{"formula": "Au3SBr", "sg": "#51", "xc": "r2SCAN+rVV10", "computed band gap [eV]": 1.5}
{"formula": "V2SiO4", "sg": "Fd-3m", "xc": "DFT-r2SCAN", "computed band gap [eV]": 1.5}
{"formula": "Cu2ZnTiS4", "sg": "I-4", "xc": "DFT-HSE06", "computed band gap [eV]": 1.8}
{"formula": "LaThPSe3", "sg": "#11", "xc": "DFT-HSE06", "computed band gap [eV]": 0.3}
{"formula": "CrZn", "sg": "P4/mmm", "xc": "DFT-PBE", "computed band gap [eV]": 0.0}
{"formula": "MgPt2Zn", "sg": "P4/mmm", "xc": "DFT-r2SCAN", "computed band gap [eV]": 0.0}
{"formula": "MnTe2", "sg": "P-3m1", "xc": "DFT-r2SCAN", "computed band gap [eV]": 0.0}
{"formula": "CuSbSCl2", "sg": "#36", "xc": "HSE06+D3", "computed band gap [eV]": 1.6}
{"formula": "KVTeO6", "sg": "#143", "xc": "DFT-HSE06", "computed band gap [eV]": 3.2}
{"formula": "Sr2LaNbO6", "sg": "#146", "xc": "r2SCANh", "computed band gap [eV]": 5.2}
{"formula": "BiCdO2Cl", "sg": "#11", "xc": "r2SCAN+D4", "computed band gap [eV]": 3.5}
{"formula": "CaLuCuS3", "sg": "Cmcm", "xc": "HSEsol", "computed band gap [eV]": 2.1}